Simulation summary

DFT (r2SCAN) gives In<sub>3</sub>Cu<sub>2</sub>La<sub>3</sub> in C2/m an electronic DOS at the Fermi energy of 0.85 per eV per atom.

DFT (r2SCAN) predicts that GaPt<sub>3</sub>Ti<sub>2</sub> in P2/m has an electronic DOS at the Fermi energy of 0.30 per eV per atom.

r2SCAN+rVV10 gives Ta<sub>2</sub>KTe<sub>4</sub> in C2/m an electronic DOS at the Fermi energy of 0.48 per eV per atom.

DFT (r2SCAN) predicts that GaInZr4C2 in P-6m2, No. 187 has an electronic DOS at the Fermi energy of 0.28 per eV per atom.

DFT (r2SCAN) predicts that Sn<sub>3</sub>Rh<sub>9</sub>Ca<sub>3</sub>Si<sub>2</sub> in P-62m has an electronic DOS at the Fermi energy of 0.36 per eV per atom.

DFT (r2SCAN) predicts that MgAg5In2 in I4/mmm has an electronic DOS at the Fermi energy of 0.26 per eV per atom.

DFT (r2SCAN) predicts that AlNiBa in P2<sub>1</sub>3 has an electronic DOS at the Fermi energy of 0.73 per eV per atom.

DFT (r2SCAN) gives Zn<sub>6</sub>Ag<sub>6</sub>La in Immm an electronic DOS at the Fermi energy of 0.36 per eV per atom.